Crystal & Symmetry & Functional & Remark & Hole mass (harmonic mean over directions) [m_e] \\
\hline
Ca$_2$SrZr$_3$O$_9$ & No. 123 & PBE & doubtful & 1.343 \\